Computed values

| Crystal | Space group | Case | Theory | Remark | Result |
|---|---|---|---|---|---|
| bare Mo(110) versus amorphous Al2O3 with 7.2 OH per nm² | - | initial uptake of trimethylgallium after the inhibitor aniline (100 Pa; a layer with a one-molecule gap in each cell wherever it stays), precursor at 10 Pa | transition-state theory on r2SCAN+rVV10 (no better than guessing on published processes) | this method missed its lab check on sticking probabilities; first steps on ideal surfaces, not a film's selectivity; one patch of a glass that a learned potential made; the slab has a lower form; this approach missed its lab check on selectivity; uptake on Mo(110) may be too high | log10 of the ratio of the uptake rate on Mo(110) to that on Al2O3 at 150 °C 0.0 |
| Nb-substituted In2O3 (Ia-3, 3.12% of In atoms replaced, dopant density 9.5×10²⁰ cm⁻³) | - | ordered neutral dopants, site CN = 6 (O neighbors), undoped-host lattice (r2SCAN), site sym. 2, w/o SOC | HSE06 on r2SCAN geometries | not checked against measurements; another form is close in energy, and other methods may prefer it; its carriers just fill a band of the ordered array, and might be free in a random alloy | mean energy of the second-lowest Nb d level in the conduction band (above the valence band edge) 4.97 eV; bottom of the second-lowest Nb d level in the conduction band (above the valence band edge) 4.95 eV; top of the second-lowest Nb d level in the conduction band (above the valence band edge) 4.99 eV; filling of the second-lowest Nb d level in the conduction band 0.0 %; share on Nb of the second-lowest Nb d level in the conduction band 28 % |
| gas-phase dissociative ionization e⁻ + HfCp(NH2) → Hf(NH2)⁺ + Cp + 2 e⁻ | - | - | CCSD(T)//ωB97X-D3(BJ) | not checked against measurements | thermodynamic energy threshold E_thr at 0 K 10.61 eV |
| melt-quenched amorphous InGaZnO4 (quench rate 3 K/ps) | - | O atom (bonded to 3 In and 1 Ga; 2.95 Å from the defect) at an O vacancy holding one H (charge -1; as H on metal; the missing O was bonded to 2 Ga and 2 Zn; nearest metals Zn at 1.3 Å, Zn at 1.6 Å, Ga at 2.3 Å, In at 2.8 Å and Ga at 3.2 Å) | r²SCAN | such values missed their lab check; a learned potential made the glass; it may ionize in a larger cell; metals trap two of the electrons, and in HSE06 such forms are almost never as stable as charge +1 | ¹⁷O C_Q -2.54 MHz; EFG tensor asymmetry 0.77 |
| B2* on Ir(211) | - | - | rev-vdW-DF2 | - | shortest B–Ir bond length between adsorbate and surface 1.95 angstrom; internal B-B bond length of the adsorbate 1.61 angstrom |
| gaseous Zr(NMe2) | - | name: (dimethylamido)zirconium | B2GP-PLYP-D3(BJ)//ωB97X-D3(BJ) | not checked against measurements; a ground state's spin is unsure | IE_v 5.71 eV; adiabatic ionization potential with rearrangement of the cation 5.65 eV; vertical EA 0.22 eV |
| dipolar dissociation (DD) channel e⁻ + Lu(OH)2 → [OH]⁻ + [Lu(OH)]⁺ + e⁻ (gas phase) | - | - | B2GP-PLYP-D3(BJ)//ωB97X-D3(BJ) | not checked against measurements | thermodynamic energy threshold E_thr at 0 K 9.32 eV |
| gas-phase reaction SnH3(vinyl) → SnH2 + C2H4 | - | - | PBE0-D3(BJ) | not checked against measurements | reaction enthalpy at 298 K 63.1 kJ mol⁻¹; molar reaction entropy Δ_rS_m at 298 K and 1 bar 136 J/(mol K) |
| diamond cubic Si | Fd-3m | In_{Si}-Al_{Si} pair, charge -1, spin 1/2, about C3v symmetry, nucleus: Si with 4 Si at 2.35 to 2.36 Å, 3.68 Å from the atom with the most spin, mean of 3 alike | PBEsol on HSE06 geometries | - | spin density integrated over the atom's Voronoi cell 0.028 electrons |
| Ti2N | P42/mnm | Mo migration by the vacancy mechanism, on Ti's site, paired with a vacancy of Ti, rich limits set by the pure elements or spontaneous vacancies, ignoring other compounds | optB86b-vdW on r2SCAN geometries | the same calculation in r2SCAN missed its lab check; diffusion in real samples may be far faster | Ea for diffusion, equilibrium cv, Ti-rich 6.82 eV; Ea for diffusion, equilibrium cv, N-rich 4.65 eV |
| bare Co(0001) | - | ordered monolayer of the amine C18H39N (R-NH2 → RNH2*, R = octadecyl), 5.44 molecules per nm², 2 per cell | BEEF-vdW on rev-vdW-DF2 geometries | this kind of calculation missed its lab check; such changes were mostly too negative | ΔΦ -3.15 eV |
| Mo bicrystal (bcc) with O interstitial at its asymmetric Σ27 (1 -4 1)/(-11 -4 5) boundary, 35.4° | - | position 74 in the MLIP stability order of 87 sites (most stable = 1), coverage of 0.79 solute atoms per nm² | r²SCAN | not checked against measurements | impurity segregation energy from the most stable site in the molybdenum bulk (negative if the impurity is bound) -0.31 eV |
| two-atom system of uncharged Ni and Se in free space | - | lowest unrestricted SCF solution located | scalar-relativistic r2SCAN | - | expectation value of the S² operator with the atoms 0.6 Å apart 0.00; expectation value of the S² operator with the atoms 0.7 Å apart 0.00; expectation value of the S² operator with the atoms 0.8 Å apart 0.00; expectation value of the S² operator with the atoms 0.9 Å apart 0.00; expectation value of the S² operator with the atoms 1 Å apart 0.00; expectation value of the S² operator with the atoms 1.1 Å apart 2.01 |
| free-standing (011) slab of monoclinic (P21/c) Hf0.5Zr0.5O2 with 8 cation layers | - | Hf/Zr in alternate layers, double-sided adsorption, 3 H2O per side, cell area 38 Å² | r2SCAN+rVV10 | not checked against measurements; sensitive to the arrangement of H | deviation of the cation interplanar spacing d_7,8 from its bulk value (planes indexed from the higher-vacuum-level surface) 4.2 % |
| the reaction H2* → 2 H* on Rh(111) precovered with 6.0 I per nm² | - | 1.01 nm² cell | rev-vdW-DF2 | not checked against measurements | reaction energy relative to isolated adsorbed species, without coadsorbate interactions -0.34 eV |
| wurtzite-structure AlN containing 16.7 at.% zinc and 16.7 at.% hafnium relative to total cations | - | (0001) epitaxial film, 0% biaxial strain, alloy modeled by one Al32Zn8Hf8N48 SQS | GGA-PBEsol | not checked against measurements | longitudinal sound velocity v33^D 7.30 km/s |
| gas-phase dissociation LaCl2(OMe)⁺ → LaCl(OMe)⁺ + Cl | - | - | ωB97M-V//ωB97X-D3(BJ) | not checked against measurements | D(0 K) 1.25 eV |
| gas-phase reaction CoCl2(NH3) → CoCl2 + NH3 | - | - | ωB97M-V//PBE0-D3(BJ) in PySCF | this method missed its lab check | bond dissociation enthalpy, ΔH_298 107.2 kJ mol⁻¹ |
| hydroxylated monoclinic-phase HfO2 (001), bridging OH site density 7.6 per nm² | - | reaction O-H* + ZrCp(NMe2)3 → O-Zr(C5H5)(NMe2)2* + HNMe2 (first ligand exchange), 1.06 nm² supercell | RPBE//r2SCAN+rVV10 | not checked against measurements; includes a rearrangement after desorption | desorption energy of the gas-phase product -0.21 eV |
| the gas-phase dissociative ionization e⁻ + Si(CF3)F2 → Si(CF3)F + F⁺ + 2 e⁻ | - | - | PBE0-D3(BJ)//ωB97X-D3(BJ) | not checked against measurements | thermodynamic energy threshold E_thr at 0 K 22.48 eV |
| a-Si3N4 surface bearing 4.3 NH2 groups and 4.3 NH groups per nm² | - | bis(ethylcyclopentadienyl)ruthenium adsorbed on a full inhibitor layer of CF3COOH (bound by CF3COOH + NH2* → C2O2F3* + NH3; 3.4 per nm²), surface cell area 1.16 nm² | transition-state theory on rev-vdW-DF2//r2SCAN+rVV10 | not checked against measurements; one patch of a glass that a learned potential made; the slab has a lower form; with estimated vibrations | log10 of the first-order rate constant for molecular desorption in s⁻¹ at 150 °C 12.7 |
| (Mg, Sn) co-doped layered hexagonal AlN with 4.17% Mg and 4.17% Sn on the cation sites, layers held flat | - | stress-free, Al44Mg2Sn2N48 SQS supercell, one configuration | LDA | not checked against measurements | unit-cell edge length a 3.301 angstrom; lattice constant c 4.154 angstrom |
| bare monoclinic ZrO2(-111) | - | reaction Zr* + HCOOH(g) → Zr(HCOO)* + H* (on O) at a top Zr atom (originally bonded to 6 O), 1.33 nm² cell | ωB97M-V//r2SCAN+rVV10 | not checked against measurements | ΔE_uptake of the ligand -2.87 eV |
| gas-phase EI fragmentation SiH(NSi2H6) + e⁻ → [NSi2H6]⁺ (rearrangement ion) + SiH + 2e⁻ | - | - | r2SCAN-D4//ωB97X-D3(BJ) | not checked against measurements | thermodynamic energy threshold E_thr at 0 K 10.40 eV |
| α-cristobalite SiO2(101) with 4.9 single silanols per nm² | - | F atom (in F4HOW; bonded to W; one of 4 alike) of the adsorbed product of the step O-WF5* + H2O → O-WF4(OH)* + HF (earlier: WF6 binds at O-H and loses F as HF), coverage 0.61 per nm² | HSE06 ΔSCF on r2SCAN+rVV10 geometries | not checked against measurements; the product may have lower forms; less sure, as electrons probably drifted into a level that the hole pulls down | F 1s core-level shift with respect to W-bound F in gaseous WF6 -2.09 eV |
| gas-phase ion-pair formation e⁻ + MoCp2Br2 → MoCp2Br⁺ + Br⁻ + e⁻ | - | - | ωB97M-V//ωB97X-D3(BJ) | not checked against measurements; a ground state's spin is unsure | thermodynamic energy threshold E_thr at 0 K 5.36 eV |
| SiI2CH3 adsorbed on Si-terminated PtSi(011) (axes b < a < c) | - | - | rev-vdW-DF2 | this method missed its lab check | formation energy with CH4(g), SiH4(g), HI(g) and H2(g) as reference species -2.64 eV |
| oxygen-doped wurtzite Al0.67Sc0.33N (12.5% of the anion sites) with 4.17% compensating cation vacancies | - | stress-free, Al30Sc16N42O6 SQS supercell, one configuration | r²SCAN | the same calculation in r2SCAN+rVV10 missed its lab check | ε∞ perpendicular to c 4.71; εzz^∞ (z ∥ c) 4.85 |
| first intermediate in the aqueous cleavage of the Ge-Ge bond of GeF3-GeH3 (a cluster model of germanium) by F⁻ | - | 3 further explicit waters, etchant at 1 mol/L, associative path; at this point: adduct | B3LYP-D4/C-PCM | - | Ge-Ge bond distance (bond to the leaving group) 2.442 angstrom |
| H-covered 4H-SiC(000-1) with bilayer steps, apart from the reacting sites | - | reaction CH3* → CH2* + H* (decomposition of an adsorbed fragment; the group's H moves to a surface Si atom that is two bonds from its site) at two neighbouring atoms of a step's edge (Si-CH3 and bare Si), 2.62 nm² supercell | transition-state theory on ωB97M-V//r2SCAN+rVV10 with a CCSD(T) cluster correction | r2SCAN+rVV10 missed its lab check on barriers | log10 k (k in s⁻¹) at 1100 °C 7.8; log10 k (k in s⁻¹) at 1350 °C 8.6; log10 k (k in s⁻¹) at 1600 °C 9.2 |
| dipolar dissociation (DD) channel e⁻ + AlHCl → H⁻ + [AlCl]⁺ + e⁻ (gas phase) | - | - | B2GP-PLYP-D3(BJ)//ωB97X-D3(BJ) | not checked against measurements | thermodynamic energy threshold E_thr at 0 K 10.09 eV |
| gaseous TiCl4(SMe2) | - | name: tetrachloro(dimethyl sulfide)titanium | r2SCAN-D4//ωB97X-D3(BJ) | not checked against measurements | IE_v 9.32 eV; adiabatic IP (cation fragments into a weakly bound complex) 8.49 eV; vertical EA 1.77 eV; electron affinity (adiabatic) 2.27 eV; vertical photodetachment energy of the anion 2.52 eV |